First-principles data

1. a-In–Ga–Zn–O with cation ratio In:Ga:Zn = 2:1:1, In atom (bonded to 5 O; 2.51 Å from the defect) at interstitial H (charge -1; as a hydroxyl; nearest metals In at 2.5 Å, In at 2.7 Å, Zn at 2.8 Å, Zn at 2.8 Å and In at 2.9 Å): LAK on r2SCAN geometries (remark: such values missed their lab check, which had only other elements; a learned potential made the glass; the structure isn't a minimum in HSE06; metals trap two of the electrons, and in HSE06 such forms are almost never as stable as charge +1; includes a lasting rearrangement of the glass) nuclear quadrupole interaction constant C_Q(¹¹⁵In) -201 MHz
2. a-In–Ga–Zn–O with cation ratio In:Ga:Zn = 3:1:2, In atom (bonded to 5 O at 2.04 to 2.23 Å), pristine structure from quench run 7: HSE06 on r2SCAN geometries (remark: such values missed their lab check, which had only other elements; a learned potential made the glass) nuclear quadrupole interaction constant C_Q(¹¹⁵In) 262 MHz
3. amorphous indium-zinc oxide (5:1 In:Zn), In atom (bonded to 5 O at 2.05 to 2.23 Å) (the higher in coupling of 2 such), pristine structure from quench run 2: r2SCAN with semicore states (remark: such values missed their lab check, which had only other elements; a learned potential made the glass) nuclear quadrupole interaction constant C_Q(¹¹⁵In) 240 MHz
4. a-In$_2$O$_3$, In atom (bonded to 6 O; 3.65 Å from the defect) at an O vacancy holding two H (charge 0; as two H on metals; the missing O was bonded to 4 In; nearest metals In at 1.8 Å, In at 2.4 Å, In at 2.5 Å, In at 3.1 Å and In at 3.7 Å): r2SCAN meta-GGA (remark: such values missed their lab check, which had only other elements; a learned potential made the glass) nuclear quadrupole interaction constant C_Q(¹¹⁵In) 270 MHz, electric-field-gradient (EFG) asymmetry η 0.61
5. amorphous indium-gallium oxide (3:1 In:Ga), In atom (bonded to 5 O at 2.03 to 2.31 Å), pristine structure from quench run 2: r2SCAN with semicore states (remark: such values missed their lab check, which had only other elements; a learned potential made the glass) nuclear quadrupole interaction constant C_Q(¹¹⁵In) 232 MHz
6. amorphous In-Ga oxide (In:Ga = 1:1), In atom (bonded to 6 O; 3.45 Å from the defect) at interstitial H (charge +1; as a hydroxyl; nearest metals In at 2.6 Å, Ga at 2.8 Å, In at 2.8 Å, Ga at 3.0 Å and Ga at 3.0 Å): HSE06 on r2SCAN geometries (remark: such values missed their lab check, which had only other elements; a learned potential made the glass) nuclear quadrupole interaction constant C_Q(¹¹⁵In) -271 MHz
7. amorphous In-Ga-Zn oxide (In:Ga:Zn = 2:1:2), In atom (bonded to 5 O at 2.12 to 2.25 Å), defect-free, quenched sample 2: r2SCAN with semicore states (remark: such values missed their lab check, which had only other elements; a learned potential made the glass) nuclear quadrupole interaction constant C_Q(¹¹⁵In) -204 MHz
8. amorphous In-Ga-Zn oxide (In:Ga:Zn = 4:1:1), In atom (bonded to 5 O; 3.19 Å from the defect) at interstitial H (charge -1; as H on metal; nearest metals In at 1.8 Å, In at 2.0 Å, In at 2.4 Å, In at 3.2 Å and In at 3.6 Å): r2SCAN meta-GGA (remark: such values missed their lab check, which had only other elements; a learned potential made the glass; the structure isn't a minimum in HSE06; usually not the lowest form at this charge; includes a lasting rearrangement of the glass) nuclear quadrupole interaction constant C_Q(¹¹⁵In) 234 MHz, electric-field-gradient (EFG) asymmetry η 0.20
9. low-density amorphous InGaZnO$_4$ (4.75 g/cm³), In atom (bonded to 6 O at 2.10 to 2.42 Å), pristine structure from quench run 1: LAK on r2SCAN geometries (remark: such values missed their lab check, which had only other elements; a learned potential made the glass) nuclear quadrupole interaction constant C_Q(¹¹⁵In) 187 MHz
10. amorphous In-Ga-Zn oxide (In:Ga:Zn = 4:2:3), In atom (bonded to 6 O at 2.11 to 2.37 Å), defect-free, quenched sample 3: r2SCAN meta-GGA (remark: such values missed their lab check, which had only other elements; a learned potential made the glass) nuclear quadrupole interaction constant C_Q(¹¹⁵In) -160 MHz, electric-field-gradient (EFG) asymmetry η 0.64
11. a-In–Ga–Zn–O with cation ratio In:Ga:Zn = 5:1:6, In atom (bonded to 6 O; 3.42 Å from the defect) at interstitial H (charge -1; as H on metal; nearest metals Zn at 1.7 Å, Zn at 1.8 Å, In at 2.6 Å, In at 2.9 Å and Ga at 3.0 Å): r2SCAN meta-GGA (remark: such values missed their lab check, which had only other elements; a learned potential made the glass; usually not the lowest form at this charge) nuclear quadrupole interaction constant C_Q(¹¹⁵In) 291 MHz, electric-field-gradient (EFG) asymmetry η 0.52
12. a-In–Ga–Zn–O with cation ratio In:Ga:Zn = 1:3:6, In atom (bonded to 6 O; to 5 O without the defect; 2.68 Å from the defect) at interstitial H (charge -1; as a hydroxyl; nearest metals Zn at 2.5 Å, Zn at 2.6 Å, In at 2.7 Å, Ga at 3.0 Å and Zn at 3.0 Å): LAK on r2SCAN geometries (remark: such values missed their lab check, which had only other elements; a learned potential made the glass; it may ionize in a larger cell; metals trap two of the electrons, and in HSE06 such forms are almost never as stable as charge +1; includes a lasting rearrangement of the glass) nuclear quadrupole interaction constant C_Q(¹¹⁵In) -198 MHz
13. amorphous indium-zinc oxide (1:1 In:Zn), In atom (with a share of the trapped electrons; neighbours O at 2.13, 2.15 and 2.25 Å; nearest metal Zn at 2.82 Å; 5.15 Å from the defect) at an O vacancy holding one H (charge -1; as H on metal; the missing O was bonded to 2 In and 1 Zn; nearest metals In at 1.9 Å, Zn at 2.1 Å, In at 2.2 Å, In at 3.2 Å and Zn at 3.6 Å): HSE06 on r2SCAN geometries (remark: such values missed their lab check, which had only other elements; a learned potential made the glass; the structure isn't a minimum in HSE06; it may ionize in a larger cell; metals trap two of the electrons, and in HSE06 such forms are almost never as stable as charge +1) nuclear quadrupole interaction constant C_Q(¹¹⁵In) 361 MHz, electric-field-gradient (EFG) asymmetry η 0.86
14. a-In–Ga–Zn–O with cation ratio In:Ga:Zn = 10:1:1, In atom (bonded to 5 O; 3.14 Å from the defect) at an O vacancy holding one H (charge +1; as H on metal; the missing O was bonded to 2 In and 1 Ga; nearest metals Ga at 2.0 Å, In at 2.4 Å, In at 2.7 Å, In at 3.1 Å and In at 3.3 Å): r2SCAN meta-GGA (remark: such values missed their lab check, which had only other elements; a learned potential made the glass) nuclear quadrupole interaction constant C_Q(¹¹⁵In) -113 MHz, electric-field-gradient (EFG) asymmetry η 0.68
15. amorphous In-Ga-Zn oxide (In:Ga:Zn = 2:2:1), In atom (bonded to 6 O at 2.13 to 2.51 Å), defect-free, quenched sample 8: r2SCAN meta-GGA (remark: such values missed their lab check, which had only other elements; a learned potential made the glass) nuclear quadrupole interaction constant C_Q(¹¹⁵In) -138 MHz, electric-field-gradient (EFG) asymmetry η 0.23
16. amorphous indium-zinc oxide (2:1 In:Zn), In atom (bonded to 6 O; 2.80 Å from the defect) at interstitial H (charge +1; as a hydroxyl; nearest metals Zn at 2.3 Å, In at 2.6 Å, In at 2.7 Å, In at 2.8 Å and In at 2.8 Å): r2SCAN meta-GGA (remark: such values missed their lab check, which had only other elements; a learned potential made the glass) nuclear quadrupole interaction constant C_Q(¹¹⁵In) 201 MHz, electric-field-gradient (EFG) asymmetry η 0.89
17. a-In–Ga–Zn–O with cation ratio In:Ga:Zn = 1:1:4, In atom (bonded to 6 O; to 5 O without the defect; 2.79 Å from the defect) at interstitial H (charge -1; as a hydroxyl; nearest metals Zn at 2.3 Å, In at 2.6 Å, Ga at 2.7 Å, In at 2.8 Å and Ga at 2.8 Å): r2SCAN meta-GGA (remark: such values missed their lab check, which had only other elements; a learned potential made the glass; it may ionize in a larger cell; metals trap two of the electrons, and in HSE06 such forms are almost never as stable as charge +1) nuclear quadrupole interaction constant C_Q(¹¹⁵In) -291 MHz, electric-field-gradient (EFG) asymmetry η 0.71
18. amorphous In-Ga-Zn oxide (In:Ga:Zn = 1:2:1), In atom (bonded to 6 O; 2.85 Å from the defect) at interstitial H (charge -1; as H on metal; nearest metals Zn at 1.6 Å, In at 1.9 Å, Ga at 2.8 Å, In at 2.9 Å and In at 2.9 Å): r2SCAN meta-GGA (remark: such values missed their lab check, which had only other elements; a learned potential made the glass; usually not the lowest form at this charge) nuclear quadrupole interaction constant C_Q(¹¹⁵In) 148 MHz, electric-field-gradient (EFG) asymmetry η 0.65
19. a-In–Ga–Zn–O with cation ratio In:Ga:Zn = 1:4:1, In atom (bonded to 6 O; 3.75 Å from the defect) at interstitial H (charge -1; as a hydroxyl; nearest metals Ga at 2.4 Å, Zn at 2.5 Å, Zn at 2.5 Å, Ga at 2.8 Å and In at 3.0 Å): r2SCAN meta-GGA (remark: such values missed their lab check, which had only other elements; a learned potential made the glass; it may ionize in a larger cell; metals trap two of the electrons, and in HSE06 such forms are almost never as stable as charge +1) nuclear quadrupole interaction constant C_Q(¹¹⁵In) -291 MHz, electric-field-gradient (EFG) asymmetry η 0.48
20. amorphous In-Ga oxide (In:Ga = 2:1), In atom (bonded to 6 O at 2.10 to 2.56 Å), defect-free, quenched sample 2: HSE06 on r2SCAN geometries (remark: such values missed their lab check, which had only other elements; a learned potential made the glass) nuclear quadrupole interaction constant C_Q(¹¹⁵In) 107 MHz
21. a-In–Ga–Zn–O with cation ratio In:Ga:Zn = 3:1:1, In atom (bonded to 5 O; 2.71 Å from the defect) at an O vacancy (charge +2; the missing O was bonded to 3 In; nearest metals In at 2.2 Å, In at 2.2 Å, In at 2.7 Å, In at 3.4 Å and In at 3.6 Å): LAK on r2SCAN geometries (remark: such values missed their lab check, which had only other elements; a learned potential made the glass; includes a lasting rearrangement of the glass) nuclear quadrupole interaction constant C_Q(¹¹⁵In) -239 MHz
22. a-In–Ga–Zn–O with cation ratio In:Ga:Zn = 3:2:1, In atom (bonded to 5 O; 2.89 Å from the defect) at an O vacancy (charge 0; the missing O was bonded to 3 In and 1 Ga; nearest metals Ga at 1.4 Å, In at 1.8 Å, In at 2.3 Å, In at 2.9 Å and Ga at 3.7 Å): r2SCAN meta-GGA (remark: such values missed their lab check, which had only other elements; a learned potential made the glass; the structure isn't a minimum in HSE06) nuclear quadrupole interaction constant C_Q(¹¹⁵In) 128 MHz, electric-field-gradient (EFG) asymmetry η 0.23
23. amorphous indium-zinc oxide (1:5 In:Zn), In atom (bonded to 6 O at 2.13 to 2.35 Å), pristine structure from quench run 2: r2SCAN with semicore states (remark: such values missed their lab check, which had only other elements; a learned potential made the glass) nuclear quadrupole interaction constant C_Q(¹¹⁵In) -200 MHz
24. a-In–Ga–Zn–O with cation ratio In:Ga:Zn = 5:1:3, In atom (bonded to 6 O; 2.60 Å from the defect) at interstitial H (charge -1; as a hydroxyl; nearest metals In at 2.4 Å, In at 2.6 Å, In at 2.6 Å, Ga at 2.7 Å and In at 3.0 Å): r2SCAN meta-GGA (remark: such values missed their lab check, which had only other elements; a learned potential made the glass; the structure isn't a minimum in HSE06; it may ionize in a larger cell; metals trap two of the electrons, and in HSE06 such forms are almost never as stable as charge +1) nuclear quadrupole interaction constant C_Q(¹¹⁵In) 199 MHz, electric-field-gradient (EFG) asymmetry η 0.51